Simulation summary

Q: What does DFT-HSE06 give for KMgAuSe$_2$ [P2/c]?
A: The hole effective mass (harmonic mean over directions) is 0.877 mₑ.

Task: estimate the MS1 result for SrNbSbO$_6$ [Cm] (remark: doubtful).
Answer: hole effective mass (harmonic mean over directions) 4.045 mₑ